DFT results

DFT-r2SCAN predicts that an In atom (neighbours O at 1.99, 2.05, 2.09 and 2.11 Å; nearest metal In at 3.21 Å; 3.85 Å from the defect) at interstitial H (charge +1; as a hydroxyl; nearest metals Ga at 2.4 Å, In at 2.7 Å, Ga at 3.3 Å, Zn at 3.5 Å and Ga at 3.7 Å) in low-density non-crystalline InGaZnO4 (mass density 4.75 g/cm³) (remark: not checked against measurements; a learned potential made the glass; without the cell's charged background, about 0.2 eV higher per unit of positive charge; with the core hole its sign may differ) has an initial-state In 1s core-level shift (CLS) from the mean In binding energy in the defect-free film of 0.16 eV and an initial-state indium 1s core-electron binding energy minus that of the same atom without the defect of 0.55 eV.